DFT results

formula & symmetry & case & functional & remark & log₁₀(N$_{vac}$/N$_{host}$) for a trapped He fraction of 0.5 at T = 100 °C & log₁₀(N$_{vac}$/N$_{host}$) for a trapped He fraction of 0.5 at T = 400 °C & log₁₀(N$_{vac}$/N$_{host}$) for a trapped He fraction of 0.5 at T = 800 °C \\
\hline
HfN & Fm$\bar{3}$m, cubic & V_Hf–He complex & DFT-r2SCAN & not checked against measurements & -49.5 & -27.6 & -17.5 \\